DFT results

We ran hybrid DFT (HSE06) on Sc4Ge2O [I4/mmm] (remark: doubtful: it includes the strain energy of another functional's geometry) and found that its E_f is -1.47 eV/atom. When palladium-site platinum in Cl6 Cs2 Pb1 Pd1 [Fm-3m] (1 out of 4) is calculated with DFT (r2SCAN), the ΔE_sub is 0.84 eV. We ran DFT (r2SCAN) on scandium-site titanium in Cs1 S2 Sc1 [R-3m] (1 out of 7) and found that its unit cell dimension a is 3.864 Å, its unit-cell parameter c is 23.84 Å, its average nearest-neighbor distance at the 6-coordinate dopant site is 2.571 Å and its per-atom volume change ΔV/V0 is -0.921 %. We ran MS1 on a neutral Te interstitial in TiMo3S6Te2 [P1] (24-atom cell) (remark: doubtful: the cells may differ in a second way, such as a distortion that only some of them made, so their differences needn't come from the stated change) and found that its average DOS within approximately ±0.4 eV of the Fermi level is 0.332 states/eV per atom. When magnesium-site indium in Al3 Ba1 Mg1 [I-4m2] (1 out of 9) is calculated with MS-B86bl, the average DOS within approximately ±0.4 eV of the Fermi level is 0.321 states/eV per atom. When the (10-10) Au1 Cu1 O2 surface [P63/mmc] (film thickness 5.2 Å) is calculated with optPBE-vdW, the net magnetic moment μ is 0.00 Bohr magnetons per atom. We ran HISS on zinc-site indium in Ca3 O1 Zn1 [R-3m] (1 out of 7) and found that its average DOS within approximately ±0.4 eV of the Fermi level is 0.363 states/eV per atom. When the (100) ordered In0.2Ga0.2Al0.6P surface [Imm2] (film thickness 7.8 Å) is calculated with DFT (LDA) (remark: doubtful: it includes the strain energy of another functional's geometry), the surface energy γ is 0.98 J/m2. We ran DFT (LDA) on Ag1 Cl4 [C2/m] and found that its average DOS within approximately ±0.4 eV of the Fermi level is 0.422 states/eV per atom. We ran r2SCAN+rVV10 on cobalt-site iridium (next to 4 Al and 4 Co) in Al1 Co3 [Fm-3m] (1 out of 24) and found that its ΔE_sub is -0.37 eV. When Ta3 V1 W2 [P4/mmm] is calculated with DFT (r2SCAN), the unit cell dimension a is 3.218 Å, the unit-cell parameter c is 9.575 Å, the crystal density is 16.10 g/cm^3, the mean distance to the closest neighbouring atom is 2.773 Å and the minimum interatomic distance is 2.762 Å. When Co2Al3Si [Fd-3m] is calculated with BEEF-vdW, the E_f is -0.49 eV/atom. When Sc2Au4ZnGa [R-3m] is calculated with r2SCAN+SOC (remark: doubtful: it includes the strain energy of another functional's geometry), the E_f is -0.66 eV/atom. When a neutral sulfur antisite on the selenium site (site 1 of 2) in a sheet of Hf3 S3 Se2 Te1 (27 atoms per supercell) is calculated with hybrid DFT (HSE06), the distance between the outermost atomic planes is 3.447 Å, the mean outward relaxation of the nearest neighbours around the defect is -0.012 Å and the max. displacement of host atoms is 0.024 Å. We ran HSEsol on the (101) surface of Zr2NbSi2 [P4/mbm] (11.4 Å film) and found that its theoretical band gap Eg is 0.00 eV. We ran hybrid DFT (HSE06) on Fr4K2I5Cl [P-3m1] and found that its theoretical band gap Eg is 4.55 eV.